1. film of cubic Pd3Sn(100) on half-Heusler ZrCoBi(100): r2SCAN+rVV10 shortest nearest-neighbour distance across the interface 2.49 angstrom, interface dipole Δ 1.38 eV
2. film of cubic MgAl2O4(100) on cubic C(100): r2SCAN+rVV10 shortest nearest-neighbour distance across the interface 1.40 angstrom
3. film of cubic TiN(100) on hexagonal Li3As(0001): r2SCAN+rVV10 shortest nearest-neighbour distance across the interface 1.91 angstrom, interface dipole Δ 0.661 eV
4. film of C40 TaGe2(10-10) on cubic NaF(100): r2SCAN+rVV10 shortest nearest-neighbour distance across the interface 2.12 angstrom, interface dipole Δ 2.31 eV
5. film of tetragonal HfH2(112) on hexagonal AlN(10-10), lattice match 2: r2SCAN+rVV10 shortest nearest-neighbour distance across the interface 2.12 angstrom, interface dipole Δ 0.324 eV
6. film of cubic V3Sn(110) on c-BN(110): r2SCAN+rVV10 shortest nearest-neighbour distance across the interface 2.01 angstrom, interface dipole Δ -1.36 eV
7. P63/mcm Ti5Si3(0001) on Pbca ZnSb(001): r2SCAN+rVV10 shortest nearest-neighbour distance across the interface 2.43 angstrom, interface dipole Δ -1.50 eV
8. film of TiSi2(001) (Fddd) on cubic BaSnO3(110), lattice match 2: r2SCAN+rVV10 shortest nearest-neighbour distance across the interface 1.68 angstrom, interface dipole Δ -0.973 eV